Simulation summary

Sr4As2O(001) with an Ag(111) overlayer by r2SCAN+rVV10 (remark: this method failed a lab check: work of separation) → work of separation 1.04 J/m²
monoclinic Ga2O3(100) with a LaOCl(001) overlayer by r2SCAN+rVV10 → work of separation 0.341 J/m², shortest distance across 2.71 Å, interface dipole -0.383 eV
Sb(0001) in contact with Ti-terminated tetragonal perovskite-type PbTiO3(100) by r2SCAN+rVV10 (remark: this method failed a lab check: a work of adhesion's change between two substrates) → work of separation 0.440 J/m², work of adhesion (at most twice the metal's surface energy) 0.435 J/m², contact angle 63.4 degrees
ZrSiS(001) on ZnSnP2(100) by r2SCAN+rVV10 with HSE06 band edges (remark: this method failed a lab check: a barrier's change between two metals on one substrate) → electron barrier 0.480 eV, hole barrier 1.24 eV
RbF(100) deposited on Rb2HgO2(001) by r2SCAN+rVV10 with HSE06 band edges → valence offset (film less substrate) -2.69 eV, conduction offset (film less substrate) 1.66 eV
I4/mmm Sr3Ti2O7(001) on F-43m InSb(110) by r2SCAN+rVV10 → work of separation 0.430 J/m², shortest distance across 2.09 Å, interface dipole -1.91 eV
Pmc21 AlInN2(110) [wurtzite (10-10)] on Fm-3m Li2O(111), fit 2 by r2SCAN+rVV10 with HSE06 band edges → valence offset (film less substrate) 1.35 eV, conduction offset (film less substrate) -2.80 eV
LaOS(110) with an Al(110) overlayer, fit 2 by r2SCAN+rVV10 (remark: this method failed a lab check: work of separation) → work of separation 1.15 J/m²
Cd0.4375Mg0.5625S0.5625Te0.4375/GaSb heterojunction, strained to InAs (110) by HSE06 + spin-orbit coupling (remark: this method failed a lab check: barrier for electrons) → electron barrier from the first layer into the second 0.0933 eV
monoclinic HfO2(11-1) with a ScSi(010) overlayer by r2SCAN+rVV10 → shortest distance across 1.99 Å, interface dipole -0.646 eV
Fd-3m ZnGa2O4(111) on Pn-3m Cu2O(111), fit 2 by r2SCAN+rVV10 → work of separation 1.78 J/m², shortest distance across 1.87 Å, interface dipole -0.601 eV
hexagonal MoS2(0001) with a LaSF(001) overlayer by r2SCAN+rVV10 → work of separation 0.297 J/m², shortest distance across 3.43 Å, interface dipole -0.0960 eV
IrP3(100) deposited on MgAl2O4(100) by r2SCAN+rVV10 with HSE06 band edges → valence offset (film less substrate) 4.86 eV, conduction offset (film less substrate) -1.72 eV
BaZrN2(001) with a Na3OCl(100) overlayer by r2SCAN+rVV10 → work of separation 0.822 J/m², shortest distance across 2.39 Å, interface dipole 0.649 eV
Pb(110) with a NbSe3(001) overlayer by r2SCAN+rVV10 → work of separation 0.705 J/m², shortest distance across 2.90 Å
YOF(01-12) deposited on Si(111), fit 2 by r2SCAN+rVV10 with HSE06 band edges → valence offset (film less substrate) -3.42 eV, conduction offset (film less substrate) 2.12 eV
CdP2(100) deposited on Na2S5(001) by r2SCAN+rVV10 with HSE06 band edges → valence offset (film less substrate) 0.756 eV, conduction offset (film less substrate) 0.0928 eV
TiO2(100) (P4_2/mnm) with a MgO(100) overlayer by r2SCAN+rVV10 → work of separation 0.927 J/m², shortest distance across 1.98 Å, interface dipole -2.56 eV
CaMg2As2(0001) deposited on tetragonal GeO2(100) by r2SCAN+rVV10 with HSE06 band edges → valence offset (film less substrate) 3.48 eV, conduction offset (film less substrate) 1.58 eV
Fm-3m KBr(100) on I41/a BaAu2O4(112) by r2SCAN+rVV10 with HSE06 band edges → valence offset (film less substrate) -0.599 eV, conduction offset (film less substrate) 1.91 eV
bilayer with MoSeS on top of MoTe2 by r2SCAN+rVV10 with HSE06 band edges (remark: this method failed a lab check: barrier for holes) → hole barrier from the lower sheet into the upper 1.14 eV
NiAl(110) in contact with BaO-terminated cubic perovskite-type BaZrO3(001) by r2SCAN+rVV10 with HSE06 band edges → electron barrier 1.60 eV
AlInP2(100) [zincblende (110)] with a BiTi8O7(010) overlayer by r2SCAN+rVV10 → shortest distance across 2.62 Å, interface dipole -1.54 eV
K2S(110) deposited on ScNiBi(110), fit 2 by r2SCAN+rVV10 with HSE06 band edges → valence offset (film less substrate) -3.09 eV, conduction offset (film less substrate) 0.0588 eV
ZnTe(110) with a trigonal Pr2O3(0001) overlayer by r2SCAN+rVV10 → work of separation 0.567 J/m², shortest distance across 1.95 Å, interface dipole -0.658 eV
Y3HfN4 in Cmmm, (010) surface by DFT-r2SCAN → surface energy 1.27 J/m²
CdTe(110) with an AgInTe2(110) overlayer by r2SCAN+rVV10 → work of separation 0.735 J/m², shortest distance across 2.76 Å, interface dipole 0.0925 eV
Cmcm AgCuS(110) on I4/mmm SrO2(001), fit 2 by r2SCAN+rVV10 with HSE06 band edges → valence offset (film less substrate) 2.05 eV, conduction offset (film less substrate) -1.52 eV
Fd-3m Co3O4(111) on Pmc21 ScAlN2(100) [wurtzite (11-20)] by r2SCAN+rVV10 → work of separation 2.57 J/m², shortest distance across 1.76 Å, interface dipole 0.696 eV
Ti9Se2(010) on AlN(10-10) by r2SCAN+rVV10 with HSE06 band edges (remark: this method failed a lab check: a barrier's change between two metals on one substrate) → electron barrier 2.30 eV, hole barrier 3.34 eV
CaPtF6(11-20) deposited on BaSnO3(100) by r2SCAN+rVV10 with HSE06 band edges → valence offset (film less substrate) -1.09 eV, conduction offset (film less substrate) 0.976 eV
ferroelectric orthorhombic ZrO2(100) with a SrO(100) overlayer by r2SCAN+rVV10 → work of separation 1.31 J/m², shortest distance across 2.18 Å, interface dipole -3.01 eV